Computed values

r2SCAN gives an O atom (bonded to 2 In and 1 Ga; 2.66 Å from the defect) at an O vacancy (charge +2; the missing O was bonded to 2 In, 1 Ga and 1 Zn; nearest metals Ga at 2.1 Å, In at 2.3 Å, Zn at 2.6 Å, In at 3.1 Å and Zn at 3.3 Å) in amorphous In-Ga-Zn oxide (In:Ga:Zn = 1:2:1) (remark: not checked against measurements; a learned potential made the glass; without the cell's charged background, about 0.2 eV higher per unit of positive charge; with the core hole its sign may differ) an initial-state O 1s core-level shift (CLS) from the mean O binding energy in the defect-free film of 0.14 eV and an initial-state chemical shift of the O 1s XPS binding energy from the same atom's defect-free value of 0.27 eV.
r2SCAN gives P-4m2 Si₃Ge with 1.9×10²⁰ Al atoms/cm³ occupying 0.521% of the Si positions (ordered alloy, periodic neutral dopants, 2Si+2Ge neighbor site, undoped r2SCAN lattice parameters, site sym. mm2, w/o SOC) (remark: not checked against measurements; another form is close in energy, and other methods may prefer it) a ΔE_V on doping (host-core aligned) of 0.042 eV, a VBM spectral weight of 93 %, an Al character at the top of the valence band of 1.1 %, a doping-induced conduction band edge shift (aligned at the host cores) of 0.013 eV, a band-unfolding weight of the CBM state of 100 % and a proportion of the CBM wavefunction residing on Al of 0.2 %.
r2SCAN gives an extra Sr atom in PSG with P:Si = 1:8 (charge state q = +2, arithmetic mean over cells) (remark: the glass is a bond-switching model) a Bader charge of strontium (Sr) at the beginning of the diffusion hop of 1.73 e, a total magnetic moment in the initial state of migration of 0.0 μ_B, a nearest-neighbor distance of Sr in the initial state of migration of 2.38 Å and an elastic strain energy of the glass network at the start of migration of 1.20 eV.
rev-vdW-DF2 predicts that substitutional H on the Ti site 1.0 Å below the Si-terminated C49-TiSi₂(021) surface (axes a < c < b, H sits at the side of the vacancy, whose formation is included) (remark: this method missed its lab check on pure metals; the real surface would probably be partly covered by its own adatoms; metastable, as the impurity lies lower away from the site) has an E_f(H_Ti) with μ_H = ½ E(H₂, g) and μ_Ti from bulk Ti of 2.94 eV and a segregation energy relative to the equivalent site 4.5 Å below the surface (negative if this site is favored) of -0.75 eV.
r²SCAN+rVV10//rev-vdW-DF2 gives the reaction ZrCpCl2* → ZrCpCl* + Cl* on Al-terminated D023-ZrAl3(110) (remark: the same calculation in rev-vdW-DF2 missed its lab check) a forward barrier E_a,fwd, referenced to the adsorbed reactant of 0.45 eV.
CCSD(T)//ωB97X-D3(BJ) gives the gas-phase dissociative electron attachment e⁻ + BMe2(dmae) → BMe2 + dmae⁻ (dmae: 2-dimethylaminoethoxo) (remark: not checked against measurements) a thermodynamic threshold energy at 0 K of 4.26 eV.
r²SCAN+rVV10 predicts that a 5-atom Rh cluster on CH₃-terminated Si(111), with one CH₃ per top-layer Si atom (most stable cluster geometry obtained, surface reaction not included) (remark: this method missed its lab check; may include a change of the surface itself; an atom lies within the surface; the lowest form lies wholly beneath the top layer; a much lower form may have been missed; the flat form isn't level) has an energy gain per atom on clustering of isolated adatoms (positive if clustering is favorable) of 0.90 eV and a reaction energy for cluster(N) → cluster(N−1) + isolated adatom, all adsorbed of 1.08 eV.
HSE06 predicts that oxygen vacancy near the Al₂SiO₅/GaN(0001) interface (3.3 Å on the Al₂SiO₅ side of interface 1 (Ga-face GaN(0001)/a-Al₂SiO₅), 2 Al + 1 Si coordinated site) (remark: one site in one model; shallow levels aren't counted; includes a wider rearrangement of the stack; a lower structure may be missing) has a stable charge state q at E_F = E_V (GaN) of 2 e and a stable defect charge state at E_F = E_C of GaN of 0.00 e.
r2SCAN predicts that a Be–Be defect pair (Be(Ga)–Beᵢ) in gallium(III) nitride (charge +1, Cs symmetry, local vibrational mode: the 6th highest of 10, in a phonon gap) has a mode kinetic energy fraction on N at 1.79 Å from the defect's Be of 0.48, a mode kinetic energy fraction on N at 1.68 Å from the defect's Be of 0.14, a fractional contribution to the mode's kinetic energy from the defect beryllium atom whose nearest nitrogen neighbour is further away of 0.09, a fraction of the mode's kinetic energy on an N atom 1.77 Å from the defect's Be (larger fraction of 2 such atoms) of 0.03, a mode kinetic energy fraction on the defect Be with the shorter nearest-neighbor Be–N distance of 0.03 and a mode kinetic energy fraction on N at 1.77 Å from the defect Be atom (lower value of 2 such neighbors) of 0.02.
HSE06 on r²SCAN+rVV10 geometries gives an unsupported (101) nanosheet comprising 8 cationic layers of orthorhombic Pca21-Hf₀.₅Zr₀.₅O₂ (polar axis c, Hf and Zr in alternating planes, +1.5% biaxial strain, 1 × (OH⁻ on the positive face and H⁺ on the negative face) per 38 Å² cell) (remark: not checked against measurements; sensitive to the arrangement of H; the k-mesh can miss a band edge) a depth of the bulk conduction band minimum below the vacuum level of the positive polar face of 2.69 eV and an electron affinity from the bulk CBM at the negative polar surface of 0.94 eV.
rev-vdW-DF2 gives the reaction Ru(EtCp)2* → Ru(cyclo[C(CHCH3)CHCHCHCH])(EtCp)* + H* on Al-terminated RuAl(100) precovered with 1.9 (EtCp) per nm² (1.61 nm² cell) (remark: this method missed its lab check on clean surfaces' barriers; the layer has a lower arrangement that the search missed; the layer rearranges into a higher form than its reference, and a lower one may exist; the search may have missed a lower arrangement of the layer) a forward barrier E_a,fwd, referenced to the adsorbed reactant of 1.67 eV, an E_a,app (from the gas-phase reactant) of 0.78 eV and a change in transition-state energy from the clean surface, with both energies relative to the gas of 0.34 eV.
RPBE on r²SCAN geometries gives Li incorporated on the Si sublattice in ruthenium monosilicide (Pm3̄m, No. 221) (chemical potentials bounded by the elemental phases or spontaneous vacancy formation, competing compounds not considered) (remark: not checked against measurements; may not be converged with the cell's size) a dissolution energy of Li from bulk Li (Ru-rich) of -1.13 eV and a dissolution energy of Li from bulk Li (Si-rich) of -0.66 eV.
PBEsol gives Na-substituted m-phase Hf₀.₅Zr₀.₅O₂ (P21/c) with a Na cation fraction of 6.25% and a compensating O-vacancy fraction of 4.69% (σ = 0, single SQS configuration, Hf₁₅Zr₁₅Na₂O₆₁) a direction-averaged clamped-strain static permittivity of 18.5, a lowest principal static dielectric constant at constant strain of 15.8, an intermediate principal static dielectric constant at constant strain of 19.4 and a largest principal low-frequency dielectric constant, clamped (fixed strain) of 20.2.
harmonic transition-state theory on optB88-vdW//rev-vdW-DF2 predicts that the elementary step H₂(ads) + Cl(ads) → HCl(ads) + H(ads) on Al/Co-terminated CoAl(110) at a precoverage of 7.7 Cl nm⁻² (supercell area of 0.91 nm²) (remark: the same calculation in rev-vdW-DF2 missed its lab check on clean surfaces' barriers; DFT didn't follow the whole path) has a log10 of the reverse rate coefficient in s⁻¹ per surface site at 300 °C, for unit coverages of the reacting species of 7.0.
TASK predicts that an O vacancy with added NH near the interface of amorphous Al2O3 on amorphous InGaZnO4 (1.5 Å into the amorphous InGaZnO4 from interface 1) (remark: one site in one model; the glass itself may hold the carrier; the passivant doesn't stay bonded at the defect; includes a wider rearrangement of the stack; an unsure charge correction; the same calculation in HSE06 missed its lab check) has a trap energy E_T − E_V for the +6/+5 transition, with respect to the a-InGaZnO₄ valence band of 0.75 eV and a trap energy E_T − E_V for the +5/+2 transition, with respect to the a-InGaZnO₄ valence band of 0.74 eV.
RPBE+D4 gives diffusive transport of thorium in the bulk of iridium (remark: the same calculation in r2SCAN missed its lab check) a Q (formation + migration) of 4.07 eV.